{"compound": "Ge", "method": "r²SCAN+rVV10", "elongation of the equilibrium crystal shape": 1, "flatness of the crystal's equilibrium form": 1, "average surface energy of the equilibrium crystal shape [J/m²]": 1.28, "E_f of a 5 nm nanoparticle [eV per atom]": 0.220, "sphericity Ψ of the equilibrium particle shape": 0.98, "relative area of the {001} form in the equilibrium morphology [%]": 3.8, "experiment": "surface energy = 1.06 J/m² ({111} implied)"}
{"compound": "IrO6Y2", "space_group": "P21/c", "method": "r2SCAN", "elongation of the equilibrium crystal shape": 1.04, "flatness of the crystal's equilibrium form": 1.12, "dominant facet family's share of the equilibrium crystal shape (ECS) area [%]": 44, "average surface energy of the equilibrium crystal shape [J/m²]": 0.83, "E_f of a 5 nm nanoparticle [eV per atom]": -2.375}